DFT results

DFT (r2SCAN) gives RbP<sub>3</sub>O<sub>8</sub>(0001) surface (P-3) a surface energy per unit area of 0.38 J/m2.

DFT (r2SCAN) gives the (110) surface of β-VTeO4 (P21/c) a surface energy per unit area of 0.48 J/m2.

DFT (r2SCAN) predicts that the (01-1) surface of Cu19Sn16 (P1) has a surface energy per unit area of 0.82 J/m2.

r2SCAN+rVV10 gives AgBi<sub>24</sub>Te<sub>23</sub>Se<sub>24</sub>(001) surface (P1) a surface energy per unit area of 0.32 J/m2.

r2SCAN+D4 predicts that GeAs<sub>2</sub>Te<sub>4</sub>(10-14) surface (R3m) has a surface energy per unit area of 0.37 J/m2.

DFT (r2SCAN) gives the (110) surface of B2 ScRh (Pm-3m) a surface energy per unit area of 1.83 J/m2.

DFT (r2SCAN) predicts that D1a WNi<sub>4</sub>(121) surface (no spin) has a surface energy per unit area of 2.63 J/m2.

r2SCAN+rVV10 gives Ga<sub>4</sub>SnSb<sub>2</sub>Te(112) surface (I-42m) (remark: may be polar) a surface energy per unit area of 0.73 J/m2.

DFT (r2SCAN) predicts that the (001) surface of Tb2OsAl4Si2 (I4/mmm) has a surface energy per unit area of 0.90 J/m2.

r2SCAN+rVV10 gives the (110) surface of YScAl (Cmcm) a surface energy per unit area of 1.43 J/m2.

DFT (r2SCAN) gives the (001) surface of KV3O7 (Pmmn) a surface energy per unit area of 0.19 J/m2.

DFT (r2SCAN) gives B32 LiZn(110) surface a surface energy per unit area of 0.91 J/m2.

DFT (r2SCAN) predicts that UNiGa<sub>5</sub>(112) surface (P4/mmm) has a surface energy per unit area of 1.23 J/m2.

DFT (r2SCAN) predicts that SrGa<sub>4</sub>(110) surface (I4/mmm) has a surface energy per unit area of 0.79 J/m2.

r2SCAN+rVV10 gives the (001) surface of Gd4PbSb2 (I-42d) a surface energy per unit area of 1.16 J/m2.

DFT (r2SCAN) predicts that Tm<sub>4</sub>Rh<sub>7</sub>Ge<sub>6</sub>(100) surface (Im-3m) has a surface energy per unit area of 1.88 J/m2.

r2SCAN+rVV10 gives BaLa<sub>3</sub>Se<sub>4</sub>(0001) surface (P6<sub>3</sub>/mmc) a surface energy per unit area of 0.94 J/m2.

r2SCAN+rVV10 gives the (01-12) surface of SrGaGeH (P3m1) (remark: may be polar) a surface energy per unit area of 1.05 J/m2.

DFT (r2SCAN) gives Mg<sub>3</sub>Al<sub>4</sub>Mo(HPO<sub>4</sub>)<sub>4</sub>(PO<sub>4</sub>)<sub>4</sub>·8H<sub>2</sub>O(001) surface (P1) (remark: perhaps lowered by a distortion) a surface energy per unit area of 0.63 J/m2.

DFT (r2SCAN) gives Zr<sub>6</sub>N(11-21) surface (P-3m1) a surface energy per unit area of 1.87 J/m2.

r2SCAN+rVV10 predicts that the (100) surface of YSb3Te6 (P21/m) has a surface energy per unit area of 0.28 J/m2.

r2SCAN+rVV10 predicts that NaLiS(001) surface (P4/nmm) has a surface energy per unit area of 0.42 J/m2.

DFT (r2SCAN) predicts that YZrCo<sub>6</sub>(0001) surface (R3m) (another cut) has a surface energy per unit area of 1.50 J/m2.

r2SCAN+rVV10 gives LiTaWO<sub>6</sub>(11-23) surface (R3) a surface energy per unit area of 1.12 J/m2.

r2SCAN+rVV10 predicts that Ag<sub>2</sub>Ga<sub>2</sub>Te<sub>3</sub>Se(001) surface (C2) has a surface energy per unit area of 0.45 J/m2.

r2SCAN+rVV10 predicts that antifluorite dilithium selenide(331) surface has a surface energy per unit area of 0.54 J/m2.

r2SCAN+rVV10 predicts that CdZnSi<sub>2</sub>As<sub>4</sub>(103) surface (I-4) (remark: may be polar) has a surface energy per unit area of 0.93 J/m2.

r2SCAN+rVV10 predicts that NaSbTe<sub>2</sub>(10-11) surface (R-3m) has a surface energy per unit area of 0.37 J/m2.

DFT (r2SCAN) predicts that Ta<sub>2</sub>Mo<sub>5</sub>(10-14) surface (R-3m) has a surface energy per unit area of 3.26 J/m2.

DFT (r2SCAN) predicts that the (121) surface of MnAu4 (I4/m) has a surface energy per unit area of 1.02 J/m2.

DFT (r2SCAN) predicts that CoTi<sub>7</sub>(CO<sub>3</sub>)<sub>16</sub>(10-1) surface (P-1) (remark: may be polar) has a surface energy per unit area of 0.54 J/m2.

DFT (r2SCAN) gives Nb<sub>4</sub>GaGeC<sub>2</sub>(10-10) surface (P-6m2) a surface energy per unit area of 1.97 J/m2.